First-principles data

W2B3 [Cmcm] was studied in HSE, where its volume per atom equals 9.3 Å³/atom.